Calculated properties

## As₃Sb in No. 6, uniaxial strain ε = +1.6% along [001]
r²SCAN+rVV10 results
calculated band gap Eg: 0.00 eV

## AgInTe2 in I-42d
r2SCAN results
G_VRH: 14.30 GPa
Hill-averaged Young's modulus: 38.71 GPa
c11: 56.72 GPa
c12: 39.11 GPa
c13: 38.10 GPa

## MoTaSi₂ in No. 25, under an applied pressure of 2.5 GPa
r2SCAN results
electronic DOS in a window of about ±0.4 eV centered on the Fermi energy: 0.516 states/eV per atom

## alpha-quartz SiO₂ in No. 152, -1.2% isotropic strain within the (0001) plane
non-SCC DFTB (tight binding) results
strain energy per atom: 0.857 meV atom⁻¹
mean biaxial stress (tension positive): -0.958 GPa

## CuPt-type In₀.₅Ga₀.₅As, -0.5% isotropic strain within the (0001) plane
PBEsol results
strain perpendicular to the (0001) plane: 0.292 %

## Hf₂W₂C₃ in No. 166
PET-OMat-S (machine-learned potential) results
G_VRH: 88.44 GPa
Hill-averaged Young's modulus: 236.0 GPa
c11: 402.9 GPa
c12: 157.2 GPa
c13: 158.0 GPa
c33: 381.9 GPa

## ordered TaWSe₂.₅Te₁.₅ in No. 156, +4.5% isotropic strain within the (0001) plane
rev-vdW-DF2 results
remark: doubtful: the average over energy may be far from the value at the Fermi level itself, and can even change the other way
electronic DOS in a window of about ±0.4 eV centered on the Fermi energy: 0.391 states/eV per atom

## B2NP in P-6m2
optB88-vdW results
remark: without LO-TO splitting
highest phonon wavenumber at q = 0 (without LO–TO splitting): 1330 1/cm

## NaCo₂SbO₄ in No. 129
r2SCAN results
maximum site-projected spin moment: 2.560 Bohr magnetons

## In3ScN4 in Pc, on the lattice of In3AlN4
PBE results
remark: doubtful
mh* (harmonic average over directions): 0.474 m_e

## RbTlSnF6 in P3m1
PBEsol results
remark: doubtful
mh* (harmonic average over directions): 1.780 m_e

## GaB₅N₅P in No. 156
r²SCAN+rVV10 results
electronic DOS in a window of about ±0.4 eV centered on the Fermi energy: 0.246 states/eV per atom